Computed values

## cubic Y2O3 (space group Ia-3), Mn on Y's site, charge -1, spin 5/2, on the Y site with 6 O at a mean 2.28 Å, about S6 symmetry, nucleus: Mn with 6 O at 2.30 Å, part of the defect and with the most spin
PBEsol on HSE06 geometries results
remark: transition-metal guests' couplings missed their lab check; the orbital term is left out, and may be large
isotropic ⁵⁵Mn hyperfine coupling a: -128 MHz
axial ⁵⁵Mn hyperfine coupling b (A∥ = a + 2b): -1.32 MHz

## NiCp(NO) adsorbed on Ni-terminated δ-Ni2Si(100) (axes b < a < c) precovered with 4.8 I per nm², 1.05 nm² cell
r2SCAN+rVV10//rev-vdW-DF2 results
remark: the same calculation in rev-vdW-DF2 missed its lab check on clean surfaces; an adsorbate's ring lies on the surface, and has nearly left its metal; it binds differently on the clean surface
change in adsorption energy from the clean surface (positive if weaker): 1.48 eV

## amorphous Ta2O5, one Ne atom, at one cell's bottleneck, in a ring of 5 Ta and 5 O atoms, centred 1.82 Å from the nearest atom of the undisturbed glass, closest contact Ne to O 2.48 Å
rev-vdW-DF2 on r2SCAN+rVV10 geometries results
remark: not checked against measurements; a learned potential made the glass; the top is approximate, as no saddle converged
barrier to permeation (highest point of the easiest path through the glass, relative to the free gas): 0.62 eV
barrier to diffusion (highest point of the easiest path through the glass, relative to the lowest site): 0.66 eV

## the (11-21)[1-100] symmetric tilt grain boundary in hcp Ti, pulled along its normal at 0 K with the lateral lattice held, 36-site bicrystal 5.1 Å across at its narrowest with boundaries 13 Å apart, 450 eV cutoff, strain counted from the clean bicrystal's length, tension positive
RPBE results
remark: a lower structure of the boundary may exist; the cell's two boundaries interact
normal stress (at 30% strain): 15.7 GPa